We ran r2SCAN on Rb3Y2(BO3)3 (Pna2_1, orthorhombic) and found that its occupation n_4p per Rb atom is 5.9, its occupied Rb 4p band center relative to the valence band maximum is -9.24 eV, its occupation n_4d per Y atom is 1.2, its occupied Y 4d band center relative to the valence band maximum is -2.93 eV, its occupation n_2p per B atom is 1.1 and its occupied B 2p band center relative to the valence band maximum is -3.91 eV.

When TiIrSn (F-43m, cubic) is calculated with r2SCAN, the occupation n_5p per Sn atom is 2.9 and the EF-referenced center of mass of the occupied Sn 5p partial DOS is -2.99 eV.

When Ca2CrNbO6 (I4/m, tetragonal) is calculated with r²SCAN+U, the occupation n_3d per Cr atom is 4.1, the occupied Cr 3d band center relative to the valence band maximum is -2.44 eV, the occupation n_4d per Nb atom is 2.6, the occupied Nb 4d band center relative to the valence band maximum is -4.90 eV, the occupation n_2p per O atom is 5.1 and the occupied O 2p band center relative to the valence band maximum is -3.37 eV.

When Ba2Pt3Sn4Ge (P-4m2) is calculated with r2SCAN, the occupation n_5p per Ba atom is 6.0, the EF-referenced center of mass of the occupied Ba 5p partial DOS is -13.51 eV, the occupation n_5d per Pt atom is 9.1, the EF-referenced center of mass of the occupied Pt 5d partial DOS is -3.23 eV, the occupation n_5s per Sn atom is 1.5 and the EF-referenced center of mass of the occupied Sn 5s partial DOS is -7.48 eV.

We ran r²SCAN+rVV10 on AgBSe2 (C2/m) and found that its occupation n_4d per Ag atom is 9.9, its occupied Ag 4d band center relative to the valence band maximum is -3.53 eV, its occupation n_2p per B atom is 2.2, its occupation n_4p per Se atom is 4.4 and its occupied Se 4p band center relative to the valence band maximum is -3.45 eV.

We ran r2SCAN on La2Pd4InGa3 (P-4m2) and found that its occupation n_4p per Ga atom is 2.1 and its EF-referenced center of mass of the occupied Ga 4p partial DOS is -2.62 eV.

When Cs3YTa2O8 (P-3m1, trigonal) is calculated with r2SCAN, the occupation n_2p per O atom is 5.0 and the occupied O 2p band center relative to the valence band maximum is -1.41 eV.

We ran r²SCAN+rVV10 on Tl3GdBr6 (C2, monoclinic) and found that its occupation n_4p per Br atom is 5.4 and its occupied Br 4p band center relative to the valence band maximum is -1.70 eV.

We ran r2SCAN on PbBiF7 (P2_1, monoclinic) and found that its occupation n_6p per Bi atom is 0.9, its occupied Bi 6p band center relative to the valence band maximum is -4.13 eV, its occupation n_2p per F atom is 5.6 and its occupied F 2p band center relative to the valence band maximum is -2.61 eV.

When Ti2Ru3Ga (P4/mmm, tetragonal) is calculated with r2SCAN, the occupation n_4p per Ga atom is 2.2 and the EF-referenced center of mass of the occupied Ga 4p partial DOS is -3.67 eV.

When FrYSe2 (R-3m, rhombohedral) is calculated with r²SCAN+rVV10, the occupation n_4d per Y atom is 1.7, the occupation n_4p per Se atom is 4.9 and the occupied Se 4p band center relative to the valence band maximum is -1.45 eV.

When Sc4P2SeS (I-4m2, tetragonal) is calculated with r2SCAN, the occupation n_3p per S atom is 4.8 and the EF-referenced center of mass of the occupied S 3p partial DOS is -5.12 eV.